- Ac1 Bi3 S6(1 0 $\bar{1}$) surface in No. 11: r2SCAN+rVV10 ionization energy 4.79 eV
- Fe1 O3 Tl1(1 2 1) surface in No. 62: r2SCAN+U ionization energy 6.44 eV
- Cu1 O6 V2(1 0 $\bar{1}$) surface in No. 2: DFT (r2SCAN) ionization energy 7.41 eV
- half-Heusler ThRhSb(1 0 0) surface: DFT (r2SCAN) ionization energy 3.54 eV
- La5 N1 O2 S4(2 0 1) surface in No. 12: DFT (r2SCAN) ionization energy 4.63 eV
- Al1 Ga1 O8 P2(1 0 $\bar{1}$) surface in No. 5: DFT (r2SCAN) ionization energy 8.31 eV
- YAsTe in Pnma, (101) surface: DFT (r2SCAN) ionization energy 4.28 eV
- BaCaSi in Pnma, (101) surface: DFT (r2SCAN) ionization energy 2.34 eV
- Br1 Sb2 Te1(0001) surface in No. 166: r2SCAN+rVV10 ionization energy 5.34 eV
- Mg1 Se2 Zn1(1 1 2) surface in No. 115: r2SCAN+rVV10 ionization energy 6.23 eV
- ilmenite NaSbO3 in R-3, (0001) surface: r2SCAN+rVV10 ionization energy 5.64 eV
- K1 Sb1 Zn1(0001) surface in No. 187: DFT (r2SCAN) ionization energy 1.41 eV